DFT-r2SCAN gives Na2PtS2 [Cmc21, no. 36] a mass-specific isochoric heat capacity at 298 K of 0.378 kJ/(kg K).
DFT-r2SCAN gives HgAl2S4 [Fd-3m, no. 227] a mass-specific isochoric heat capacity at 298 K of 0.401 kJ/(kg K).
DFT-r2SCAN predicts that Ba2SrIn2O6 [I4/mmm, no. 139] has a mass-specific isochoric heat capacity at 298 K of 0.345 kJ/(kg K).
DFT-r2SCAN predicts that K2ScSi4O10F [I4/m, no. 87] has a mass-specific isochoric heat capacity at 298 K of 0.734 kJ/(kg K).
r²SCAN+U predicts that Fe2TiO4 [C2/c, no. 15] has a mass-specific isochoric heat capacity at 298 K of 0.614 kJ/(kg K).
r²SCAN+rVV10 predicts that BaTe [Pm-3m, no. 221] has a mass-specific isochoric heat capacity at 298 K of 0.186 kJ/(kg K).
DFT-r2SCAN gives La2Mo3O12 [C2/c, no. 15] a mass-specific isochoric heat capacity at 298 K of 0.422 kJ/(kg K).
DFT-r2SCAN predicts that Ra2ScO3F [I4mm, no. 107] has a mass-specific isochoric heat capacity at 298 K of 0.270 kJ/(kg K).
r²SCAN+rVV10 gives Cs2PbCl6 [Fm-3m, no. 225] a mass-specific isochoric heat capacity at 298 K of 0.314 kJ/(kg K).
DFT-r2SCAN predicts that CaNbF6 [P-1, no. 2] has a mass-specific isochoric heat capacity at 298 K of 0.701 kJ/(kg K).
r²SCAN+rVV10 predicts that KBa4Sb3O [I4/mcm, no. 140] has a mass-specific isochoric heat capacity at 298 K of 0.224 kJ/(kg K).
r²SCAN+U+rVV10 predicts that VOBr [Pmmn, no. 59] has a mass-specific isochoric heat capacity at 298 K of 0.426 kJ/(kg K).
r²SCAN+rVV10 gives Cs2CoS2 [Ibam, no. 72] a mass-specific isochoric heat capacity at 298 K of 0.305 kJ/(kg K).
DFT-r2SCAN gives KIO3 [R3c, no. 161] a mass-specific isochoric heat capacity at 298 K of 0.478 kJ/(kg K).
r²SCAN+rVV10 predicts that UH12C8O6 [P-1, no. 2] has a mass-specific isochoric heat capacity at 298 K of 0.594 kJ/(kg K).
DFT-r2SCAN predicts that CaZn(CO3)2 [R-3, no. 148] has a mass-specific isochoric heat capacity at 298 K of 0.697 kJ/(kg K).